DFT results

4H-SiC [P63mc], Os on Si's site, in its lowest form at each charge by HSE (remark: not checked against measurements) -> lowest principal value of the elastic dipole (positive if it expands the crystal) (charge 0) 8.6 eV, middle principal value of the elastic dipole (positive if it expands the crystal) (charge 0) 8.6 eV, highest principal value of the elastic dipole (positive if it expands the crystal) (charge 0) 9.1 eV
c-Si (Fd-3m) at a substitutional Sb doping level of 2.3×10²⁰ cm⁻³ (atomic fraction 0.463%), regularly spaced neutral dopants, constrained to the pristine r2SCAN cell, no SO coupling by TASK on r2SCAN geometries (remark: the same calculation in HSE06 missed its lab check) -> theoretical change in the band gap on doping (between the host-like band edges) -0.015 eV
reaction Mo(CH2CHCH2)Cp(CO)2(g) + 8 H2O(g) → Mo(s) + 10 CO(g) + 13 H2(g) by rev-vdW-DF2 (remark: this method missed its lab check, putting depositions too far uphill) -> electronic reaction energy 15.02 eV, reaction free energy with each gas at 1 bar (200 °C) 3.24 eV, reaction free energy with each gas at 1 bar (300 °C) 1.38 eV, reaction free energy with each gas at 1 bar (400 °C) -0.50 eV
H3PO4-facilitated water attack on cluster-modeled SiO2 (Si(OSiH3)2F-OSiH3) with Si-O bond rupture in an aqueous medium, 3 additional explicit water molecules, 1 M etchant, associative mechanism by ωB97M-V/C-PCM//B3LYP-D4 (remark: this method missed its lab check) -> Gibbs energy of the reactant complex relative to the separated reactants (25 °C) 41.8 kJ/mol, Gibbs energy of the first transition state relative to the separated reactants (Si-O forms, 25 °C) 63.8 kJ/mol, Gibbs energy of the first intermediate relative to the separated reactants (adduct, 25 °C) 55.3 kJ/mol, Gibbs energy of the second intermediate relative to the separated reactants (adduct, 25 °C) 68.2 kJ/mol, Gibbs energy of the third intermediate relative to the separated reactants (adduct, 25 °C) 77.4 kJ/mol, Gibbs energy of the product complex relative to the separated reactants (25 °C) 49.3 kJ/mol
hydrogen interstitial (H_i) in amorphous In-Zn oxide with In:Zn = 1:3, sample #2, 153 atoms by HISS (remark: a learned potential made the glass; the activation energy is too high, to judge by measurements) -> long-range migration barrier from the deepest site (charge +1) 1.53 eV
gaseous FeBr2(CO)2, name: dibromodicarbonyliron by r2SCAN-D4//ωB97X-D3(BJ) -> electronic energy of the triplet relative to the quintet 0.11 eV
amorphous multicomponent oxide with In, Ga and Zn cations in a mole ratio of 2:1:2, Ga atom (bonded to 4 O; 2.83 Å from the defect) at an O vacancy (charge +2; the missing O was bonded to 2 Ga and 1 Zn; nearest metals Zn at 2.1 Å, Ga at 2.3 Å, Ga at 2.8 Å, Zn at 3.1 Å and In at 3.1 Å) by r²SCAN (remark: such values missed their lab check; a learned potential made the glass) -> quadrupole coupling C_Q of ⁷¹Ga 28.2 MHz, field-gradient asymmetry η 0.01
polar orthorhombic Hf0.5Zr0.5O2 with Ti substituting for 6.25% of the cations, (001) thin film, +1% epitaxial strain, one Hf15Zr15Ti2O64 SQS supercell, lowest unconstrained path found for ferroelectric switching of 32 f.u. by r²SCAN (remark: not checked against measurements; the path passes a structure below both polar states) -> switching barrier 8.9 meV per formula unit
*HCHO → *CH2 + *O on the Ni/Si-terminated NiSi(111) facet by harmonic transition-state theory on optB88-vdW//rev-vdW-DF2 (remark: the same calculation in rev-vdW-DF2 missed its lab check on barriers) -> log10 of the forward rate constant in s⁻¹ (200 °C) 5.8, log10 of the forward rate constant in s⁻¹ (300 °C) 7.1, log10 of the forward rate constant in s⁻¹ (400 °C) 8.0, log10 of the backward rate constant in s⁻¹ (300 °C, per site at unit coverages) -2.6, log10 of the reaction probability per collision from the gas (300 °C) 0.0
initially bare Pd(111), after adsorbing 5.1 H per nm², reaction 1/2 H2(g) → H(surface), 0.79 nm² cell by RPBE//r2SCAN+rVV10 (remark: r2SCAN+rVV10 missed its lab check; its electronic state is in doubt; r2SCAN+rVV10's magnetism here may be an artefact) -> mean reaction energy (from zero up to this coverage) -0.37 eV, mean reaction energy (from 3.8 per nm² up to this coverage) -0.39 eV
a-InZnO_x (In:Zn = 1:5) by HSE (remark: a learned potential made the glass; this method's gaps are too narrow, to judge by measurements; larger cells give narrower gaps) -> theoretical gap with tail states 2.04 eV
substitutional S on the Zr site in freestanding 1T-ZrS2 monolayer by HSE -> most stable charge with Fermi level in mid gap 0.00 e, highest stable charge 2 e, lowest stable charge -2 e
monoclinic hafnium(IV) oxide [P2_1/c], F-on-O substitution next to the H interstitial, O site type: 3 × Hf at mean 2.08 Å, spin polarization 1 μB at q = -1 and 0 μB at q = -2, metastable minimum used for q = -2 by DD-r2SCAN (remark: one charge is never the lowest (negative U); such values missed their lab check) -> vertical photoionization energy (electron release from charge -2) 1.17 eV
low quartz (silicon(IV) oxide), N-on-O substitution next to the F interstitial, charge +1, spin 1/2, about C1 symmetry, nucleus: O with 2 Si at 1.59 to 1.63 Å, 2.64 Å from the atom with the most spin by HSE -> principal ¹⁷O hyperfine value (smallest in size) -1.42 MHz, principal ¹⁷O hyperfine value (middle in size) -1.60 MHz, principal ¹⁷O hyperfine value (largest in size) -9.03 MHz, core-polarization part of the isotropic ¹⁷O hyperfine coupling 1.71 MHz
α-AlF3(01-12) at its fivefold-coordinated site, reaction Al* + 3 F* + 3 Zn(C2H5)2(g) → Al vacancy + Al(C2H5)3(g) + 3 ZnF(C2H5)(g) at a top Al atom (originally bonded to 5 F), 1.92 nm^2 surface supercell by ωB97M-V//r2SCAN+rVV10 (remark: r2SCAN+rVV10 missed its lab check on which materials etch) -> overall reaction energy per atom removed 7.76 eV
ordered Hf0.5Zr0.5O2 [Pc], vacant Hf site, polar orthorhombic phase, Hf and Zr in alternate (001) planes, charge -1, spin 1/2, about C1 symmetry, nucleus: Zr with 7 O at 2.02 to 2.42 Å, 2.42 Å from the atom with the most spin by PBEsol on HSE06 geometries (remark: the state is in doubt; the isotropic part lacks core polarization) -> axial ⁹¹Zr hyperfine coupling b (A∥ = a + 2b) -1.81 MHz